DFT results

formula	space group	case	theory	result
AgAu	Pmma	1/1 superlattice	r2SCAN	average distance from Au to its 12 nearest neighbors 2.911 Å
CuAuAgIn	P2₁/m	2/2 superlattice	PBEsol	average distance from Au to its 12 nearest neighbors 2.891 Å; average distance from Cu to its 12 nearest neighbors 2.817 Å